When Ti(CH3)Cl3/SiCl4/H2 thermal ALD of TiSi2 on Si/Ti-terminated C54-TiSi2(131) (a < b < c axes) (doses: 10 Pa for 2 s then 100 Pa for 10 s then 100 Pa for 10 s, with 5 s purges) is calculated with a mean-field microkinetic model on r2SCAN+rVV10//rev-vdW-DF2 (worse than guessing on published processes) (remark: this model missed its lab check; growth from the precursor alone may be false; the model has no sink for the precursor's carbon, so any that stays limits growth; saturation is unsure, as dense layers rebuild the surface; no growth of TiSi2, with solid C favoured; that may be false, as this functional puts deposition too far uphill), the net number of Si atoms deposited per unit area per cycle at 100 °C is 0.00 atoms/nm² and the net number of Ti atoms deposited per unit area per cycle at 100 °C is 0.00 atoms/nm².